Simulation summary

BaAuBi intermetallic (P6_3/mmc, No. 194) by r²SCAN+rVV10 → density 9.33 g/cm³, energy above competing phases -93 meV/atom, cohesive energy 3.78 eV/atom, states at Fermi level 0.04 per eV per atom
barium pyroarsenate (Pnma, No. 62) by r²SCAN → density 4.51 g/cm³, energy above competing phases 7 meV/atom, cohesive energy 4.97 eV/atom
BaIr (P63/mmc) by GGA-PBE → density 8.91 g/cm³, energy above competing phases -174 meV/atom, cohesive energy 4.83 eV/atom, states at Fermi level 0.44 per eV per atom
CsInSiO4 (Imm2, No. 44) by r²SCAN+rVV10 → density 4.41 g/cm³, energy above competing phases 67 meV/atom, cohesive energy 5.21 eV/atom
PrPt intermetallic (Pnma, No. 62) by r²SCAN → density 11.37 g/cm³, energy above competing phases -99 meV/atom, states at Fermi level 0.52 per eV per atom
ThSF2 (Pmmn, No. 59) by r²SCAN → density 7.71 g/cm³, energy above competing phases -25 meV/atom, cohesive energy 6.33 eV/atom
Th3N2S2F2 (I-4m2, No. 119) by vdW-DF3-opt2 → density 8.93 g/cm³, energy above competing phases 33 meV/atom
LiIrAl2 (Fm-3m) by GGA-PBE → density 7.63 g/cm³, energy above competing phases -123 meV/atom, cohesive energy 4.68 eV/atom, states at Fermi level 0.39 per eV per atom
thallium tin fluoride (TlSnF3) (R-3, No. 148) by optB86b-vdW → density 5.41 g/cm³
YCoSn (Pnma), no spin by r²SCAN → density 7.34 g/cm³, cohesive energy 4.46 eV/atom, states at Fermi level 0.626 per eV per atom
Sr2TeCl2 (P-3m1) by r²SCAN+rVV10 → density 3.93 g/cm³, energy above competing phases 16 meV/atom, cohesive energy 4.36 eV/atom
Ca2OsH6 (Fm-3m) by r²SCAN → density 4.89 g/cm³, energy above competing phases -257 meV/atom, cohesive energy 3.63 eV/atom